First-principles data

formula; case; theory; remark; result
a-In-Ga-O (cation ratio In:Ga = 3:1); "In atom (bonded to 6 O; 3.93 Å from the defect) at an O vacancy (charge 0; the missing O was bonded to 2 In and 1 Ga; nearest metals Ga at 1.6 Å, In at 2.0 Å, In at 2.2 Å, Ga at 3.0 Å and In at 3.5 Å)"; HSE06 on r²SCAN geometries; "such values missed their lab check, which had only other elements; a learned potential made the glass"; quadrupole coupling constant C_Q of ¹¹⁵In 290 MHz
amorphous oxide with a metal composition of In:Ga:Zn = 3:1:2; "In atom (bonded to 5 O; 3.01 Å from the defect) at interstitial H (charge -1; as a hydroxyl; nearest metals In at 2.6 Å, In at 2.7 Å, In at 3.0 Å, In at 3.0 Å and In at 3.1 Å)"; HSE06 on r²SCAN geometries; "such values missed their lab check, which had only other elements; a learned potential made the glass; the structure isn't a minimum in HSE06; it may ionize in a larger cell; metals trap two of the electrons, and in HSE06 such forms are almost never as stable as charge +1; includes a lasting rearrangement of the glass"; quadrupole coupling constant C_Q of ¹¹⁵In 188 MHz
InGaZnO₄ (amorphous); "In atom (bonded to 5 O; to 6 O without the defect; 2.27 Å from the defect) at an O vacancy (charge 0; the missing O was bonded to 3 In and 1 Ga; nearest metals In at 1.7 Å, In at 2.2 Å, Ga at 2.2 Å, In at 2.3 Å and Ga at 3.5 Å)"; HSE06 on r²SCAN geometries; "such values missed their lab check, which had only other elements; a learned potential made the glass; it may ionize in a larger cell"; quadrupole coupling constant C_Q of ¹¹⁵In -162 MHz
amorphous oxide with a metal composition of In:Ga:Zn = 1:3:6; In atom (bonded to 6 O at 2.12 to 2.36 Å), pristine, quenched model 3; r²SCAN with semicore states; "such values missed their lab check, which had only other elements; a learned potential made the glass"; quadrupole coupling constant C_Q of ¹¹⁵In -195 MHz
In₂O₃ (amorphous); In atom (bonded to 5 O at 2.06 to 2.25 Å), pristine, quenched model 3; HSE06 on r²SCAN geometries; "such values missed their lab check, which had only other elements; a learned potential made the glass"; quadrupole coupling constant C_Q of ¹¹⁵In 316 MHz
amorphous oxide with a metal composition of In:Ga:Zn = 10:1:1; In atom (bonded to 6 O at 2.08 to 2.33 Å), pristine, quenched model 1; r2SCAN; "such values missed their lab check, which had only other elements; a learned potential made the glass"; "quadrupole coupling constant C_Q of ¹¹⁵In -244 MHz; EFG tensor asymmetry 0.56"
amorphous oxide with a metal composition of In:Ga:Zn = 3:1:1; "In atom (bonded to 6 O; 2.42 Å from the defect) at interstitial H (charge +1; as a hydroxyl; nearest metals In at 2.4 Å, In at 2.5 Å, In at 2.6 Å, Ga at 3.1 Å and In at 3.1 Å)"; r2SCAN; "such values missed their lab check, which had only other elements; a learned potential made the glass; the sign means little, as η is near 1"; "quadrupole coupling constant C_Q of ¹¹⁵In 126 MHz; EFG tensor asymmetry 0.94"
a-In-Zn-O (cation ratio In:Zn = 2:1); "In atom (bonded to 6 O; 2.74 Å from the defect) at interstitial H (charge +1; as a hydroxyl; nearest metals Zn at 2.3 Å, In at 2.6 Å, In at 2.7 Å, In at 2.8 Å and In at 2.8 Å)"; HSE06 on r²SCAN geometries; "such values missed their lab check, which had only other elements; a learned potential made the glass; the sign means little, as η is near 1"; quadrupole coupling constant C_Q of ¹¹⁵In -222 MHz
a-In-Zn-O (cation ratio In:Zn = 1:1); "In atom (bonded to 6 O; 3.51 Å from the defect) at interstitial H (charge -1; as a hydroxyl; nearest metals Zn at 2.0 Å, In at 2.4 Å, In at 2.7 Å, In at 2.7 Å and In at 3.0 Å)"; LAK on r²SCAN geometries; "such values missed their lab check, which had only other elements; a learned potential made the glass; metals trap two of the electrons, and in HSE06 such forms are almost never as stable as charge +1"; quadrupole coupling constant C_Q of ¹¹⁵In 186 MHz
amorphous In-Ga-Zn oxide (In:Ga:Zn = 4:1:1); "In atom (bonded to 5 O; 2.12 Å from the defect) at an O vacancy holding one H (charge +1; as H on metal; the missing O was bonded to 4 In; nearest metals In at 2.0 Å, In at 2.1 Å, In at 2.2 Å, In at 2.8 Å and In at 3.7 Å)"; LAK on r²SCAN geometries; "such values missed their lab check, which had only other elements; a learned potential made the glass"; quadrupole coupling constant C_Q of ¹¹⁵In -232 MHz
amorphous oxide with a metal composition of In:Ga:Zn = 4:2:3; "In atom (bonded to 5 O; 3.81 Å from the defect) at an O vacancy (charge 0; the missing O was bonded to 3 In and 1 Zn; nearest metals In at 1.8 Å, Zn at 1.8 Å, In at 2.5 Å, In at 3.1 Å and Zn at 3.6 Å)"; r2SCAN; "such values missed their lab check, which had only other elements; a learned potential made the glass"; "quadrupole coupling constant C_Q of ¹¹⁵In 270 MHz; EFG tensor asymmetry 0.59"
amorphous In-Ga oxide (In:Ga = 1:1); "In atom (bonded to 6 O; 3.23 Å from the defect) at interstitial H (charge -1; as a hydroxyl; nearest metals Ga at 2.4 Å, Ga at 2.5 Å, Ga at 2.5 Å, Ga at 2.8 Å and In at 2.9 Å)"; HSE06 on r²SCAN geometries; "such values missed their lab check, which had only other elements; a learned potential made the glass; it may ionize in a larger cell; metals trap two of the electrons, and in HSE06 such forms are almost never as stable as charge +1; includes a lasting rearrangement of the glass"; quadrupole coupling constant C_Q of ¹¹⁵In 273 MHz
amorphous oxide with a metal composition of In:Ga:Zn = 1:1:2; "In atom (bonded to 6 O; 3.88 Å from the defect) at interstitial H (charge -1; as a hydroxyl; nearest metals Zn at 2.3 Å, Zn at 2.5 Å, Zn at 2.6 Å, In at 2.9 Å and Zn at 2.9 Å)"; r2SCAN; "such values missed their lab check, which had only other elements; a learned potential made the glass; it may ionize in a larger cell; metals trap two of the electrons, and in HSE06 such forms are almost never as stable as charge +1; includes a lasting rearrangement of the glass"; "quadrupole coupling constant C_Q of ¹¹⁵In -177 MHz; EFG tensor asymmetry 0.71"
amorphous oxide with a metal composition of In:Ga:Zn = 5:1:6; "In atom (bonded to 5 O; 3.37 Å from the defect) at an O vacancy (charge 0; the missing O was bonded to 3 In; nearest metals In at 1.3 Å, In at 2.2 Å, In at 3.0 Å, Zn at 3.3 Å and In at 3.3 Å)"; HSE06 on r²SCAN geometries; "such values missed their lab check, which had only other elements; a learned potential made the glass; includes a lasting rearrangement of the glass; the sign means little, as η is near 1"; quadrupole coupling constant C_Q of ¹¹⁵In -157 MHz
amorphous oxide with a metal composition of In:Ga:Zn = 1:2:1; "In atom (with a share of the trapped electrons; neighbours O at 2.11, 2.19, 2.34 and 2.43 Å; H at 2.22 Å; nearest metal Ga at 2.60 Å; 2.13 Å from the defect) at an O vacancy holding one H (charge -1; as H on metal; the missing O was bonded to 1 In, 1 Ga and 1 Zn; nearest metals Ga at 1.7 Å, In at 2.1 Å, Zn at 2.5 Å, Ga at 2.9 Å and Ga at 3.1 Å)"; r2SCAN; "such values missed their lab check, which had only other elements; a learned potential made the glass; it may ionize in a larger cell; metals trap two of the electrons, and in HSE06 such forms are almost never as stable as charge +1"; "quadrupole coupling constant C_Q of ¹¹⁵In -369 MHz; EFG tensor asymmetry 0.34"
amorphous oxide with a metal composition of In:Ga:Zn = 1:3:2; "In atom (bonded to 5 O; 3.68 Å from the defect) at interstitial H (charge -1; as H on metal; nearest metals Ga at 1.6 Å, Ga at 2.5 Å, Zn at 2.8 Å, Zn at 2.9 Å and Zn at 3.4 Å)"; r2SCAN; "such values missed their lab check, which had only other elements; a learned potential made the glass; usually not the lowest form at this charge; includes a lasting rearrangement of the glass"; "quadrupole coupling constant C_Q of ¹¹⁵In -316 MHz; EFG tensor asymmetry 0.69"
amorphous oxide with a metal composition of In:Ga:Zn = 5:1:3; "In atom (bonded to 6 O; 3.64 Å from the defect) at an O vacancy holding one H (charge +1; as H on metal; the missing O was bonded to 3 In and 1 Zn; nearest metals Zn at 1.6 Å, In at 2.1 Å, In at 2.6 Å, Zn at 3.0 Å and In at 3.0 Å)"; HSE06 on r²SCAN geometries; "such values missed their lab check, which had only other elements; a learned potential made the glass"; quadrupole coupling constant C_Q of ¹¹⁵In 217 MHz
a-In-Ga-O (cation ratio In:Ga = 1:2); "In atom (bonded to 5 O and 1 H; to 5 O without the defect; 1.88 Å from the defect) at interstitial H (charge -1; as H on metal; nearest metals In at 1.9 Å, In at 1.9 Å, Ga at 2.7 Å, Ga at 2.8 Å and Ga at 3.3 Å)"; HSE06 on r²SCAN geometries; "such values missed their lab check, which had only other elements; a learned potential made the glass; usually not the lowest form at this charge"; quadrupole coupling constant C_Q of ¹¹⁵In 235 MHz
amorphous oxide with a metal composition of In:Ga:Zn = 2:1:1; In atom (bonded to 5 O at 2.04 to 2.19 Å), pristine, quenched model 5; HSE06 on r²SCAN geometries; "such values missed their lab check, which had only other elements; a learned potential made the glass"; quadrupole coupling constant C_Q of ¹¹⁵In 271 MHz
amorphous oxide with a metal composition of In:Ga:Zn = 2:1:2; In atom (bonded to 5 O at 2.08 to 2.16 Å), pristine, quenched model 2; LAK on r²SCAN geometries; "such values missed their lab check, which had only other elements; a learned potential made the glass"; quadrupole coupling constant C_Q of ¹¹⁵In 103 MHz
amorphous oxide with a metal composition of In:Ga:Zn = 2:1:3; "In atom (bonded to 5 O; to 6 O without the defect; 2.51 Å from the defect) at an O vacancy holding one H (charge +1; as H on metal; the missing O was bonded to 1 In and 2 Zn; nearest metals Zn at 2.0 Å, Zn at 2.2 Å, In at 2.5 Å, Zn at 3.0 Å and In at 3.1 Å)"; HSE06 on r²SCAN geometries; "such values missed their lab check, which had only other elements; a learned potential made the glass"; quadrupole coupling constant C_Q of ¹¹⁵In -384 MHz
amorphous oxide with a metal composition of In:Ga:Zn = 2:2:1; "In atom (bonded to 4 O; 3.30 Å from the defect) at interstitial H (charge -1; as a hydroxyl; nearest metals Ga at 2.3 Å, In at 2.5 Å, In at 2.7 Å, In at 2.9 Å and Zn at 3.2 Å)"; HSE06 on r²SCAN geometries; "such values missed their lab check, which had only other elements; a learned potential made the glass; metals trap two of the electrons, and in HSE06 such forms are almost never as stable as charge +1"; quadrupole coupling constant C_Q of ¹¹⁵In -341 MHz